We ran binary-encounter-Bethe (BEB) theory on Hartree-Fock orbitals with an ωB97M-V threshold on gaseous Ru(dmbd)(CO) (name: carbonyl(2,3-dimethylbutadiene)ruthenium) (remark: not checked against measurements; Hartree-Fock's electronic state may differ from DFT's) and found that its peak total electron-impact ionization cross section is 23.3 Å² and its electron energy at the peak of the ionization cross section is 76 eV.
We ran r²SCAN on Mo_i in amorphous HfSiO4 (q = +4, average of the lowest-energy sites of the cells) (remark: this method missed its lab check; a learned potential made the glass) and found that its distance from Mo to its nearest atom is 1.89 Å.
We ran RPBE//rev-vdW-DF2 on cyclo[CH2CH2CH2CHCH] adsorbed on Ni/Si-terminated NiSi(111) (remark: the same calculation in rev-vdW-DF2 missed its lab check) and found that its adsorption energy (negative if bound) is -0.74 eV and its formation energy (against CH4(g) and H2(g)) is 4.63 eV.
We ran CCSD(T)//ωB97X-D3(BJ) on dissociative electron ionisation of isolated ZrCl(OH) (products: ZrCl, OH⁺, 2 e⁻) (remark: not checked against measurements; a ground state's spin is unsure) and found that its thermochemical threshold energy at 0 K is 18.77 eV.